At the rev-vdW-DF2 level, the reaction 2 Ru(dmbd)(CO)3(g) + Si3H8(g) → Ru2Si3(s) + 6 C2H2(g) + 6 CO(g) + 8 H2(g) (dmbd: 2,3-dimethylbutadiene) (remark: this method missed its lab check, putting depositions too far uphill) shows a ΔE_elec of reaction of 17.36 eV, a free energy of reaction, ΔGr, at 200 °C and a partial pressure of 1 bar for each gas of 4.46 eV, a free energy of reaction, ΔGr, at 300 °C and a partial pressure of 1 bar for each gas of 2.16 eV and a free energy of reaction, ΔGr, at 400 °C and a partial pressure of 1 bar for each gas of -0.15 eV.
According to optB88-vdW//rev-vdW-DF2, the reaction 3 Rh(Me-amd)(CO)2(g) + 4 SiH3N(CH3)2(g) → Rh3Si4(s) + 3 CH3NCCH2(g) + 4 CH3NCH2(g) + 3 HCN(g) + 6 CO(g) + 25/2 H2(g) (Me-amd: N,N'-dimethylacetamidinate) (remark: this method missed its lab check, putting depositions too far uphill) has a ΔE_elec of reaction of 14.47 eV, a free energy of reaction, ΔGr, at 200 °C and a partial pressure of 1 bar for each gas of -1.84 eV, a free energy of reaction, ΔGr, at 300 °C and a partial pressure of 1 bar for each gas of -4.67 eV and a free energy of reaction, ΔGr, at 400 °C and a partial pressure of 1 bar for each gas of -7.53 eV.